Simulation summary

LDA run on alpha-cristobalite SiO₂ finished: ΔE relative to C2/c = -2.69 meV/atom